Computed values

## orthorhombic Ca11Cu4In9 [Cmmm, no. 65]
r²SCAN results
formation energy: -0.43 eV per atom